| Formula | Symmetry | Case | Theory | Remark | Result |
|---|---|---|---|---|---|
| K2N2Cl | C2/m | +1.5% uniaxial strain along [100] | PET-OMAD-S (machine-learned potential) | - | strain energy per atom 0.300 meV/atom; σ_uniaxial (tensile > 0) 0.276 GPa |
| intermetallic Ta₃PdPt₂ | #123 | - | DFT-HSE06 | - | calculated band gap 0.00 eV |
| cesium lithium indium chloride (Cs₂LiInCl₆) | #225 | - | DFT-PBEsol | - | electron band mass 0.48 m0 |
| MnFe4Al3 | P4/mmm | +2% uniaxial strain along [001] | DFT (LDA) | doubtful | magnetic moment per atom 0.09 μ_B/atom |